First-principles data

Nb$_2$NiTe$_6$ [C2/m, No. 12] / r2SCAN+rVV10 / nearest neighbours (Ni–Te) 2.50 Å / nearest neighbours (Nb–Te) 2.79 Å
BaSrCd$_2$O$_2$S$_2$ [P3m1, No. 156] / r2SCAN+SOC / valence spin splitting 0.00 meV / conduction spin splitting 0.00 meV
quadruple perovskite PrCu₃Mn₄O₁₂ [No. 204] / r2SCAN+U / bulk modulus 214 GPa
TiNb$_6$Mo$_2$ [C2/m, No. 12] / DFT-r2SCAN / plasma frequency 5.53 eV / rms Fermi velocity 4.19 ×10⁵ m/s / resistivity times mean free path 7.33 ×10⁻¹⁶ Ω m² / lowest plasma frequency 4.70 eV / highest plasma frequency 6.77 eV / resistivity times mean free path along best axis 4.81 ×10⁻¹⁶ Ω m²
Ca$_2$NiCoSi$_4$O$_{12}$ [C2, No. 5] / r2SCAN+U / bulk modulus 122 GPa
VRuAs [P$\bar{6}$2m, No. 189] / DFT-r2SCAN / volume 14.6 Å³ per atom
Mg$_8$NiZn$_2$ [C2/m, No. 12] / DFT-r2SCAN / field gradient Vzz (Ni) 1.08 ×10²¹ V/m² / field gradient's asymmetry (Ni) 0.88 / quadrupole coupling size (Ni) 4.22 MHz / highest NQR line (Ni) 2.37 MHz / field gradient Vzz (Zn) 1.75 ×10²¹ V/m² / field gradient's asymmetry (Zn) 0.97
K2BiPuS4 [P2/m] / r2SCAN+rVV10 / formation energy -1.47 eV per atom
Ta$_5$Nb$_4$Pd$_2$ [C2/m, No. 12] / DFT-r2SCAN / volume 17.5 Å³ per atom
PaHBrCl [R3m] / DFT-HSE06 / theoretical band gap 0.18 eV
LiInGa2F8 [P-3] / DFT-r2SCAN / hole mass (in the ab plane) 3.2 m_e / hole mass (along c) 15 m_e
K$_2$La$_2$O(BO$_3$)$_2$ [P2$_1$/c, No. 14] / DFT-r2SCAN / hole mass (along c) 4.7 m_e / hole mass (along b) 11 m_e